First-principles data

When KLiFe2I8 in C2/m is calculated with r2SCAN+U+rVV10, the average Bader volume of K is 24.3 Å3, the average Bader volume of Li is 4.2 Å3, the average Bader volume of Fe is 14.2 Å3 and the average Bader volume of I is 51.1 Å3.

When the Sc-Pd-Ag-In compound Sc4Pd2AgIn in R-3m is calculated with r2SCAN meta-GGA, the rigidity modulus is 33.1 GPa, the Young's modulus is 89.5 GPa, the ν is 0.35, the ρ is 6.56 g/cm³, the B is 99.4 GPa and the universal anisotropy factor AU is 0.29.

When the Cu-Zn-Al compound CuZn2Al in Pmmn is calculated with r2SCAN meta-GGA, the elastic stiffness C11 is 112 GPa, the elastic stiffness C12 is 77.8 GPa, the elastic stiffness C13 is 88.6 GPa, the elastic stiffness C22 is 228 GPa, the elastic stiffness C23 is 58.3 GPa and the elastic stiffness C33 is 218 GPa.

When Ge1 La2 Mo1 O8 in I-4 is calculated with r2SCAN meta-GGA, the electron effective mass is 3.90 mₑ.

We ran r2SCAN+rVV10 on the Sr-Zn-Al compound Sr3ZnAl in Cmcm and found that its resistivity–mean free path product along the worst axis is 35.5 ×10⁻¹⁶ Ω m².

When the Ni-Rh-Ir compound Ni5Rh4Ir in C2/m is calculated with r2SCAN meta-GGA, the average Bader charge of Ni is 0.19 e, the average Bader charge of Rh is -0.16 e and the average Bader charge of Ir is -0.31 e.

When Hf2Zr13 in P-1 is calculated with r2SCAN meta-GGA, the Hf 5d PDOS per atom integrated over occupied states is 3.1, the DOS-weighted average of E − EF over occupied Hf 5d states is -1.45 eV, the Zr 4d PDOS per atom integrated over occupied states is 3.1 and the DOS-weighted average of E − EF over occupied Zr 4d states is -1.50 eV.

When the barium gadolinium oxide BaGd2O4 in Fd-3m is calculated with r2SCAN meta-GGA, the Néel temperature TN is 0.54 K, the magnetic ordering temperature in the mean-field approximation is 8.4 K, the θCW is -24 K and the energy width of the spin-wave spectrum is 1.2 meV.